Computed values

rev-vdW-DF2 predicts that chemisorbed N on stepped Ru(10$\bar{1}$5) (least tightly bound of 5 adsorbed N per cell (4.9 per nm²), on its energetically most favorable site, with the others kept on the surface) has a lowest of the three vibrational frequencies of N (host atoms fixed) of 461 cm^-1, a N vibrational frequency (second highest of three modes, frozen lattice) of 472 cm^-1 and a N local vibrational mode (LVM) frequency, highest of three, host frozen of 550 cm^-1. rev-vdW-DF2 predicts that the TS for inward diffusion of N at Al-terminated Al$_{3}$Ti(110) (1.4 N atoms per nm², between the lowest-energy surface and subsurface (depth ≤ 2.15 Å) sites) has a ν$_{⊥}$(N) (lower of two modes perpendicular to the path, fixed host) of 444 cm^-1 and a ν$_{⊥}$(N) (higher of two modes perpendicular to the path, fixed host) of 597 cm^-1. rev-vdW-DF2 predicts that the TS for inward diffusion of N at Si-terminated NbSi$_{2}$(10$\bar{1}$2) (the weakest-bound atom of a 9.8 N atoms/nm² adlayer (10 per cell), others kept on the surface, between its most stable site within 2.15 Å below the surface and that 2.15–4.3 Å deep) (remark: the layer reconstructs the surface, and other reconstructions may be lower) has a ν$_{⊥}$(N) (lower of two modes perpendicular to the path, fixed host) of 470 cm^-1 and a ν$_{⊥}$(N) (higher of two modes perpendicular to the path, fixed host) of 649 cm^-1. rev-vdW-DF2 predicts that nitrogen interstitial in the subsurface region of Cu(110) (1.8 nitrogen atoms per nm², in the most stable of the sites lying up to 2.15 Å under the surface) (remark: a host atom moved far off its site) has a lowest of the three vibrational frequencies of N (host atoms fixed) of 238 cm^-1, a N vibrational frequency (second highest of three modes, frozen lattice) of 358 cm^-1 and a N local vibrational mode (LVM) frequency, highest of three, host frozen of 554 cm^-1.